With r2SCAN on r2SCAN+rVV10 geometries, we obtain for a surface Al atom (bonded to F and 3 N; 1.7 Å below the adsorbate-free surface's top heavy atom) beside intact adsorbed GaMe3 on partially F-terminated AlN(0001) (three F to every four top Al atoms) (θ = 1.00 nm⁻²) (remark: the slab has an unscreened polarization field; at best metastable, as a reacted form is lower; a bond of the surface opens) a Bader charge of Al (ground state) of 2.43 e and a Bader charge of Al (with the core hole, counting its charge) of 2.79 e.
Calculations on the Zn(Al)-Y(Al) associate in corundum (aluminium oxide) (in the q = -1 charge state) with r²SCAN yield a Bader charge of Al (one atom 2.8 Å from the defect's centre) of 2.52 e, a Bader charge of O (one atom 3.0 Å from the defect's centre) of -1.63 e, a Bader charge of O (one atom 3.1 Å from the defect's centre) of -1.64 e, a Bader charge of O (one atom 3.2 Å from the defect's centre) of -1.59 e, a Bader charge of O (one atom 3.4 Å from the defect's centre) of -1.62 e and a Bader charge of Al (mean over 2 atoms 3.6 Å from the defect's centre) of 2.52 e.